Computed values

At the r2SCAN level, CuFe3TiS4 in P-43m shows a mass per unit volume of 4.28 g cm⁻³ and a cohesive energy per atom of 4.46 eV/atom.

According to r2SCAN+U, MoP2O7 in P-1 has a mass per unit volume of 3.27 g cm⁻³ and a ΔE vs. competing phases of 16 meV/atom.

According to r2SCAN, LiLa2RuO6 in P4_2/n has a mass per unit volume of 6.64 g cm⁻³, a ΔE vs. competing phases of 14 meV/atom and a cohesive energy per atom of 5.98 eV/atom.

According to r2SCAN, FeGeP2 in I-42d has a mass per unit volume of 4.11 g cm⁻³, a ΔE vs. competing phases of 251 meV/atom, a cohesive energy per atom of 3.90 eV/atom and a total density of states (TDOS) at EF of 0.14 per eV per atom.

According to r2SCAN+U, CaMnCl4 in I4_1/a has a mass per unit volume of 2.69 g cm⁻³ and a ΔE vs. competing phases of 37 meV/atom.

According to r2SCAN, SnP7 in P-3 has a mass per unit volume of 2.62 g cm⁻³ and a cohesive energy per atom of 3.34 eV/atom.

At the r2SCAN+rVV10 level, Tl2Ag2SnTe4 in P2/c shows a mass per unit volume of 7.29 g cm⁻³, a ΔE vs. competing phases of 31 meV/atom and a cohesive energy per atom of 2.93 eV/atom.

According to PBE, full-Heusler Co2HfSi has a mass per unit volume of 10.18 g cm⁻³, a ΔE vs. competing phases of 155 meV/atom, a cohesive energy per atom of 5.80 eV/atom and a total density of states (TDOS) at EF of 0.21 per eV per atom.